Computed values

Au4InSnSb2 in I4/mmm, Cd substituting for Au (next to 2 In, 2 Sb and 2 Sn), 1 in 16; HSE06; density of states within about 0.4 eV of the Fermi level: 0.400 states/eV per atom
BaLaPd2Sb2 in P-3m1, No. 164, neutral Pd vacancy defect, 24-atom host supercell; r²SCAN (remark: doubtful); density of states within about 0.4 eV of the Fermi level: 0.386 states/eV per atom
Ta3WS7Se in Cm, No. 8, neutral S interstitial, 36-atom host supercell; r2SCAN+rVV10; density of states within about 0.4 eV of the Fermi level: 0.473 states/eV per atom
TiMoSe3Te in P3m1, No. 156, P-on-Se substitution (site 2 of 3), 1 out of 12; vdW-DF3-opt2; density of states within about 0.4 eV of the Fermi level: 0.464 states/eV per atom